* cubic Ca3NTe in Pm-3m, (110) facet: r²SCAN E_surf 0.39 J/m²
* hexagonal CsMo3Se3 in P6_3/m, (31-40) facet: r²SCAN+rVV10 E_surf 0.34 J/m²
* orthorhombic TmRhGe in Pnma, (210) facet: r²SCAN E_surf 1.52 J/m²
* CsAgZrTe2S in Cmcm, (131) surface: r²SCAN+rVV10 E_surf 0.39 J/m²
* monoclinic Hf3N4 in C2/m, (201) facet: r²SCAN E_surf 1.22 J/m²
* HgBe3I6 in R-3, (41-50) surface: r²SCAN+rVV10 E_surf 0.23 J/m²
* trigonal AgScS2 in P3m1, (11-20) facet: r²SCAN E_surf 0.63 J/m²
* Cu3O4 in C2/m, (100) surface: r²SCAN+U+rVV10 E_surf 0.28 J/m²
* hexagonal BaCuH in P6_3/mmc, (10-15) facet: r²SCAN E_surf 0.41 J/m²
* orthorhombic PbY2O5 in Pnma, (010) facet: r²SCAN E_surf 0.96 J/m²
* ScH2Br in Pca21, (010) surface: r²SCAN E_surf 0.03 J/m²
* LiAl5Te8 in C2, (001) surface: r²SCAN+rVV10 E_surf 0.49 J/m²
* K2MgH4 in Pnma, (001) surface: r²SCAN E_surf 0.23 J/m²
* rhombohedral Ca2Ag17 in R-3m, (12-32) facet: r²SCAN E_surf 0.89 J/m²
* rhombohedral COS in R3m, (10-11) facet: r²SCAN+rVV10 E_surf 0.12 J/m²
* LaCu2Al10 in Fmmm, (011) surface: r²SCAN E_surf 0.92 J/m²
* tetragonal Ti2Co in I4/mmm, (103) facet: r²SCAN E_surf 2.10 J/m²
* cubic IrAsTe in P2_13, (210) facet: r²SCAN+rVV10 (remark: may be polar) E_surf 1.72 J/m²
* tetragonal Ba4AgHgGeSb in P4/mmm, (101) facet: r²SCAN E_surf 0.46 J/m²
* rhombohedral ScHfVAl3 in R3m, (21-31) facet: r²SCAN E_surf 1.91 J/m²
* orthorhombic Na2O2 in Cmce, (221) facet: PBEsol E_surf 0.49 J/m²
* Sc5Os4In in P4/m, (110) surface: r²SCAN E_surf 1.99 J/m²
* K3LaAs2 in Ibam, (121) surface: r²SCAN (remark: perhaps lowered by a distortion) E_surf 0.31 J/m²
* CoPt in P4/nmm, (102) surface: r²SCAN (remark: perhaps lowered by a distortion) E_surf 1.75 J/m²